formula & case & theory & remark & ¹⁷O quadrupole coupling C_Q (eQV_zz/h) [MHz] & quadrupole asymmetry parameter η \\
\hline
amorphous oxide of In and Zn in the atomic ratio 1:5 & O atom (bonded to 2 In and 2 Zn; 2.74 Å from the defect) at an O vacancy (charge +2; the missing O was bonded to 3 In and 2 Zn; nearest metals In at 2.5 Å, In at 2.5 Å, Zn at 2.5 Å, In at 2.6 Å and Zn at 2.7 Å) & DFT-r2SCAN & such values missed their lab check; a learned potential made the glass & 3.92 & 0.34 \\